Simulation summary

RuIr in P4/mmm, tetragonal; GGA-PBE; ab-plane ρ × λ 3.920 10⁻¹⁶ Ω m²; (ρλ)_c 4.061 10⁻¹⁶ Ω m²; isotropic Poisson ratio (VRH) 0.224; longitudinal acoustic velocity (polycrystalline average) 6.065 km/s; v_t (polycrystal) 3.618 km/s; Debye temperature Θ_D from the average sound velocity 493.1 K